Compound	Symmetry	Case	Theory	Remark	Energy relative to the C2 ordering with 75% unlike pairs [meV atom⁻¹]
GeSiO4	#5	C2 order with 12% unlike pairs	PBE	doubtful: the cells may differ in a second way, such as a distortion that only some of them made, so their differences needn't come from the stated change	-14.57